LDA, for one domain at 0 K gives LiInI4 (I-4) a size of the longitudinal piezoelectric coefficient d along c of 0.0 pC/N.